Simulation summary

[r2SCAN] Ge dangling bond backed by two Si and one Ge near the interface of SiO2 on relaxed Si0.25Ge0.75(001), 0.9 Å into the Si0.25Ge0.75 from interface 1, total charge +1, reaction: Ge-H + H in a bond of the channel → bare Ge + H2 (remark: one path at one site in one model; only H's modes are counted; the same calculation in HSE06 missed its lab check): zero-point vibrational energy (ZPVE) correction to the forward barrier height, with H = -0.128 eV, ZPE(TS) − ZPE(initial state), D isotope = -0.090 eV, ZPE(transition state) − ZPE(final state) for hydrogen = -0.084 eV, ZPE(transition state) − ZPE(final state) for deuterium = -0.060 eV, ZPE correction to the reaction energy (H) = -0.044 eV, zero-point energy correction to the reaction energy, with deuterium = -0.031 eV
[r2SCAN with semicore states] amorphous InGaZnO4 quenched at 270 K/ps, Zn atom (bonded to 4 O at 1.90 to 2.01 Å) (the lower in coupling of 2 such), melt-quench model no. 5, without defects (remark: such values missed their lab check; a learned potential made the glass): QCC C_Q for Zn-67 = -17.5 MHz
[r2SCAN+rVV10] methylated a-SiO2 slab modeling SiOCH, bearing 2.8 Si-CH3 groups and 1.4 OH groups per nm², MoO2Cl2 adsorbed on a full inhibitor layer of trimethoxy(propyl)silane (bound by Si(nPr)(OMe)3 + H* → SiC5H13O2* + CH4O; 0.7 per nm²), 1.45 nm² supercell (remark: one patch of a glass that a learned potential made; the slab may have a lower form): minimum interatomic distance between Mo of the adsorbed molecule and O of the inhibitor layer = 2.33 Å, h(Mo) of the precursor above the uppermost heavy atom of the unperturbed layer = 1.6 Å, sum of the Bader net atomic charges over the adsorbed molecule = -0.09 e
[transition-state theory on HSE06-D3(BJ)//r2SCAN+rVV10] Cu2O(100) with a bridging OH density of 5.6 nm⁻², as a model of the native oxide on Cu, reaction O-H* + MoCl5 → O-MoCl4* + HCl at a full inhibitor layer of (dimethylamino)trimethylsilane (bound by SiMe3(NMe2) + H* → SiC3H9* + C2H7N; 2.8 per nm²), less one molecule per cell,, surface cell area 1.43 nm², p = 10 Pa (remark: not checked against measurements; its electronic state is in doubt; with estimated vibrations): log10 of the net rate per site in s⁻¹ at 250 °C, ignoring competing reactions = 3.1, log10 of the net rate per site in s⁻¹ at 400 °C, ignoring competing reactions = 4.1, log10 of the net rate per site in s⁻¹ at 550 °C, ignoring competing reactions = 4.0
[RPBE//rev-vdW-DF2] AlHI* dissociation to AlH* + I* at the (110) surface of molybdenum (remark: an adsorbate has partly split): E_a from the adsorbed reactant = 0.03 eV
[B2GP-PLYP-D3(BJ)//ωB97X-D3(BJ)] gas-phase ion-pair formation e⁻ + GaMe(NH3) → Ga(NH3)⁺ + CH3⁻ + e⁻ (remark: not checked against measurements): thermodynamic threshold energy at 0 K = 7.57 eV
[ωB97M-V/C-PCM//B3LYP-D4 with no outer waters] aqueous equilibrium [Si(C6H4O2)(OH)3]⁻ + C6H6O2 ⇌ [Si(C6H4O2)2(OH)]⁻ + 2 H2O, ligand, in any protonation state: catecholate (remark: not checked against measurements, and ωB97M-V/SMD's mean absolute error on binding constants is 8.1 log units): log10(K_eq) at T = 25 °C = 5.4
[RPBE//r2SCAN+rVV10] GaN(10-10) clean surface, reaction AlCl3(g) → AlCl2* + Cl* (dissociative adsorption; AlCl2 goes to the Ga atom and Cl to the N atom) at two bonded surface atoms (bare Ga and bare N), 1.32 nm² surface cell (remark: not checked against measurements): pre-reaction adsorption energy, negative when bound = -2.01 eV, reaction energy relative to the separated reactants = 1.67 eV, reaction energy ΔE, separated reactants → product, at the most favorable site found = -2.11 eV
[HSE06 on r2SCAN+rVV10 geometries] freestanding HfO2 membrane with (010) faces and 6 cation layers, derived from the monoclinic P21/c polymorph, with 1 × (2 N in place of 3 O) per side per cell, in-plane cell area 26 Å² (remark: not checked against measurements; the k-mesh can miss a band edge): energy from the valence band maximum to the vacuum level (average of both surfaces) = 8.00 eV, mean electron affinity of the two faces = 4.32 eV, theoretical band-gap energy (counting any surface states) = 3.67 eV
[LDA] 1L HfS2 on 1L GaS in parallel orientation with AbbA BcA registry, atomic planes listed from the bottom, A/B/C for anions, layers strained to share one in-plane unit cell (remark: not checked against measurements): absolute VBM position (referenced to the vacuum above) = -6.284 eV, energy of the conduction band bottom with the top-side vacuum level set to zero = -5.491 eV
[r2SCAN+rVV10] Si(110) covered with adsorbed H, band of the Si-H stretch of SiH bonded to Ge and two Si (one mode per cell) at the reacting site before the step H* + H* → H2(g) (at two bonded surface atoms (Ge-H and Ge-H)), cell area 1.3 nm² (remark: not checked against measurements; this method's intensities are noisy on Si and Ge, and weak ones by twofold or more): I_IR per cell (E ⊥ surface) = 10 km/mol
[HSE06] O vacancy near the interface of HfO2/SiO2 on the (110) surface of Si, 1.6 Å into the amorphous SiO2 from interface 2, the first interface of SiO2 with HfO2, at a site bonded to 2 Si (remark: one site in one model; one charge is only metastable; not converged with the cell's size; this method missed its lab check): E(+1/0) − E_V, with E_V of Si = -2.36 eV, trap depth below the Si conduction band, +1/0 transition = 3.48 eV, (+1/0) charge transition level above the a-SiO2 VBM = 1.30 eV, E_CBM(a-SiO2) − ε(+1/0) = 6.17 eV, (+1/0) charge transition level above the a-HfO2 VBM = 0.50 eV, E_CBM(a-HfO2) − ε(+1/0) = 5.06 eV
[PBEsol] C at the coincidence interface of Mo(110) with Si-terminated 3C-SiC(111), one solute atom per 0.84 nm², matched at 6:5 surface cells, rotated by 19.5°, SiC strained by 2.3% and 0.2% (remark: the same calculation in r2SCAN missed its lab check; an idealized interface, with no sites tried inside the SiC): effect of solute on work of separation, per solute atom, Rice-Wang (positive = cohesion-enhancing, negative = embrittling), Mo-side fracture surface carrying the solute = -0.24 eV
[detailed balance with unit sticking on optB88-vdW//rev-vdW-DF2] SiBrCl3 adsorbed on Si-terminated Mo3Si(110) (remark: the same calculation in rev-vdW-DF2 missed its lab check on binding energies; an adsorbed state has a lower form, perhaps behind a barrier): log10 of the desorption rate constant in s⁻¹ at 200 °C = 10.8, log10 of the desorption rate constant in s⁻¹ at 300 °C = 11.7, log10 of the desorption rate constant in s⁻¹ at 400 °C = 12.3
[r2SCAN] TiN (Fm-3m), in tension along [110], other stresses relaxed (remark: past the first instability in r2SCAN): smallest Christoffel matrix eigenvalue ρv² over all directions at 15% tensile strain = 56.9 GPa, smallest Christoffel matrix eigenvalue ρv² over all directions at 25% tensile strain = 1.0 GPa
[rev-vdW-DF2] hydrogen adatom on hydrogen-precovered ruthenium (0001) (5.0 × 10¹⁴ preadsorbed atoms/cm²), surface cell area 1.59 nm²: minimum bond length from adsorbed-species hydrogen to surface ruthenium = 1.88 Å
[ωB97M-V/SMD//B3LYP-D4 with no outer waters] [TeO2(OH)]⁻ in aqueous solution, S = 0 state in trigonal-pyramidal geometry: highest occupied molecular orbital (HOMO) energy = -9.429 eV, E(LUMO) (may correspond to a diffuse state) = 0.762 eV, implicit-solvent free energy of solvation = -328.8 kJ mol⁻¹, dipole moment (origin at the center of mass) = 6.81 D
[HSE06 on r2SCAN geometries] amorphous In-Ga-Zn oxide (In:Ga:Zn = 3:1:2), O atom (bonded to 2 In and 1 Zn at 1.89 to 2.12 Å), defect-free, quenched sample 2 (remark: such values missed their lab check; a learned potential made the glass): nuclear quadrupole coupling constant C_Q of ¹⁷O = 4.22 MHz
[harmonic transition-state theory on r2SCAN+rVV10//rev-vdW-DF2] dissociation step Mo(HBr)(NH)Br2(ad) → Mo(NH)Br2(ad) + HBr(ad) on β-Mo2N(001) with mixed Mo/N termination (remark: the same calculation in rev-vdW-DF2 missed its lab check on barriers; the saddle has no imaginary mode on a rigid slab): base-10 logarithm of the forward reaction rate constant in s⁻¹ at 200 °C = 10.3, base-10 logarithm of the forward reaction rate constant in s⁻¹ at 300 °C = 10.7, base-10 logarithm of the forward reaction rate constant in s⁻¹ at 400 °C = 10.9, log10 of the site-normalized backward rate constant in s⁻¹ at unit coverages, 300 °C = 9.4
[PBEsol on rescaled r2SCAN geometries] tantalum carbide (TaC) (No. 225), Cl_{i} defect, most stable site, Cl takes a site of C and pushes that atom out, Cl next to 6 C and 6 Ta, host C displaced off the lattice sites, Cl taken from HCl with release of H2 (remark: not checked against measurements; the small cell strains the interstitial, raising its energy): heat of solution without zero-point correction = 9.17 eV, E_sol incl. r2SCAN ZPE = 9.18 eV
[DD-PBE0 on HSE06 geometries] HZO (HfZrO4) (No. 7), O_{i} defect, polar orthorhombic phase, Hf and Zr in alternate (001) planes, charge -1, spin 1/2, about C1 symmetry, nucleus: Hf with 8 O at 2.05 to 2.33 Å, 4.32 Å from the atom with the most spin (remark: this charge is never the stable one): Voronoi spin population of the atom = 0.018 electrons
[ωB97M-V//ωB97X-D3(BJ)] gaseous TaClBr⁻, anion of: bromochlorotantalum (remark: a ground state's spin is unsure): spin multiplicity of the ground state = 3
[ωB97M-V//ωB97X-D3(BJ)] gas-phase reaction e + MoCl2(CO) → CO⁺ + MoCl2 + 2e (remark: not checked against measurements; a ground state's spin is unsure): thermodynamic threshold energy at 0 K = 15.19 eV
[RPBE//r2SCAN+rVV10] previously adsorbate-free (110) face of rutile-structure TiO2 loaded with 2.6 HBr per square nanometer, reaction HBr(g) → HBr(surface, split or whole), 1.15 nm² surface cell (remark: not checked against measurements; sensitive to the slab's thickness): average reaction energy from zero to this coverage = -0.54 eV, coverage-averaged reaction energy, 1.7 nm⁻² → this coverage = -0.26 eV